First-principles data

compound, symmetry, theory, E_f [eV per atom]
Cu1 Eu1 Sn2, Cmcm, r²SCAN, -0.49